DFT results

DFT (r2SCAN) predicts that one extra In atom in porous carbon-doped silicon oxide (SiCOH) with two methyl groups for each three Si (charge 0 e, most stable site in each amorphous cell, cell-averaged) (remark: not checked against measurements; the glass is a bond-switching model) has a solution energy with respect to elemental bulk In of 2.00 eV and a solution energy relative to a free indium atom of -0.39 eV.
optB86b-vdW on r2SCAN geometries predicts that a Li substitutional on Ti (LiTi) in TiAlN$_{2}$ (space group I4$_{1}$/amd, No. 141) (ordered alloy) (remark: not checked against measurements) has a solution energy of Li relative to bulk Li and bulk Ti of 1.04 eV.
PBEsol on r2SCAN geometries predicts that an added Fe atom in a-SiO$_{2}$ (in charge state +3, E$_{F}$ = (E$_{VBM}$ + E$_{CBM}$)/2, averaged over the most favourable site per cell) (remark: not checked against measurements; a learned potential made the glass) has a solution energy with respect to elemental bulk Fe of 8.03 eV and a solution energy relative to a free iron atom of 2.37 eV.
PBEsol on r2SCAN geometries gives a Mo substitutional on Ni (MoNi) in NiAl (nickel monoaluminide) (space group Pm-3m, No. 221) (remark: not checked against measurements) a solution energy of Mo relative to bulk Mo and bulk Ni of 1.99 eV.
r2SCAN+rVV10 predicts that one Xe atom in hydrogenated amorphous silicon carbonitride (a-SiCN:H, 21 at.% H, Si$_{46}$N$_{32}$C$_{26}$H$_{28}$ cell) (at the minimum-energy site of one simulation cell, centre 2.35 Å from the closest atom of the guest-free glass, closest contact Xe···H = 2.47 Å) (remark: not checked against measurements; the glass is a bond-switching model; bonds of the glass change; counted from a lower form of the glass) has an E(host + dissolved gas) − E(host) − E(free gas) of -0.20 eV and a zero-point correction to the dissolution energy of 0.01 eV.
DFT (r2SCAN) gives an extra Ir atom in amorphous Cu50Ta50 (relaxed from the largest voids, mean over sites) (remark: not checked against measurements; a learned potential made the glass) a solution energy with respect to elemental bulk Ir of -0.66 eV.
DD-PBE0 on r2SCAN geometries predicts that an extra Cu atom in organosilicate glass (SiCOH) with one methyl group to each Si (in charge state -1, E$_{F}$ = (E$_{VBM}$ + E$_{CBM}$)/2, averaged over the most favourable site per cell) (remark: not checked against measurements; the glass is a bond-switching model) has a solution energy relative to a free copper atom of 1.54 eV.
PBEsol on rescaled r2SCAN geometries predicts that the V_Ni–N complex in Ni$_{3}$Si (trinickel silicide) (space group Pm-3m, No. 221) (nitrogen uptake from gaseous N$_{2}$ at a site bordered by 5 Ni, counting the cost of creating the vacancy by moving one Ni to its elemental phase) (remark: not checked against measurements) has a heat of solution without zero-point correction of 2.51 eV and a solution energy including r2SCAN zero-point energy of 2.56 eV.
DFT (r2SCAN) predicts that interstitial Co in MoP (space group P-6m2) (remark: not checked against measurements) has a Co defect formation energy (reference: elemental bulk Co) of 2.58 eV.
DFT (r2SCAN) predicts that an extra Al atom in amorphous SnO2 (charge +3, Fermi level at mid-gap, mean over cells' lowest sites) (remark: not checked against measurements; a learned potential made the glass) has a solution energy with respect to elemental bulk Al of -7.88 eV and a solution energy relative to a free aluminum atom of -11.47 eV.
RPBE on r2SCAN geometries predicts that Li on Al's site in Al3Sc (space group Pm-3m) (rich limits set by the pure elements or spontaneous vacancies, ignoring other compounds) (remark: not checked against measurements) has a dissolution energy of Li from bulk Li (Al-rich) of 0.22 eV and a dissolution energy of Li from bulk Li (Sc-rich) of -0.36 eV.
RPBE on r2SCAN geometries predicts that an Ag substitutional on Nb (AgNb) in Nb$_{2}$N (diniobium nitride) (space group P-31m, No. 162) (remark: not checked against measurements) has a solution energy of Ag relative to bulk Ag and bulk Nb of 3.18 eV.
RPBE on r2SCAN geometries gives a Nb substitutional on Si (NbSi) in TiSi$_{2}$ (titanium disilicide) (space group Fddd, No. 70) (remark: not checked against measurements) a solution energy of Nb relative to bulk Nb and bulk Si of 1.41 eV.
PBEsol on rescaled r2SCAN geometries predicts that interstitial H (H$_{\mathrm{i}}$) in W (tungsten) (space group Pm-3n, No. 223) (energetically most favorable site, gaseous H$_{2}$ as the H reservoir) has a heat of solution without zero-point correction of 0.33 eV and a solution energy including r2SCAN zero-point energy of 0.44 eV.
optB86b-vdW on r2SCAN geometries gives W on Ti's site in Ti2N (space group P42/mnm) (remark: not checked against measurements) a solution energy of W relative to bulk W and bulk Ti of 1.46 eV.
DD-PBE0 on r2SCAN geometries predicts that a single interstitial La atom in a-SiOCN:H with 11% H (in charge state +1, E$_{F}$ = (E$_{VBM}$ + E$_{CBM}$)/2, averaged over the most favourable site per cell) (remark: not checked against measurements; the glass is a bond-switching model) has a solution energy relative to a free lanthanum atom of -6.29 eV.